Calculated properties

Formula  Symmetry  Functional  Result
CdGeO3  C2/c  r2SCAN  electrons per atom (filled shells, Cd 4d) 9.9; band centre from the valence band top (filled shells, Cd 4d) -6.00 eV; electrons per atom (filled shells, Ge 4s) 0.5; band centre from the valence band top (filled shells, Ge 4s) -7.36 eV; electrons per atom (filled shells, Ge 4p) 1.0; band centre from the valence band top (filled shells, Ge 4p) -4.15 eV
Y2Ni2Zn  Immm  r2SCAN  states at the Fermi level per eV per atom of its element (Y 4d) 0.70; states at the Fermi level per eV per atom of its element (Ni 3d) 0.37; states at the Fermi level per eV per atom of its element (Zn 3d) 0.010